When beryllium zinc telluride (Be3ZnTe4) (P-43m, No. 215) is calculated with r2SCAN, the highest Γ-point phonon frequency of the simulation cell is 493.0 cm⁻¹ and the mixing enthalpy with respect to F-43m ZnTe and F-43m BeTe is 17.36 meV atom⁻¹.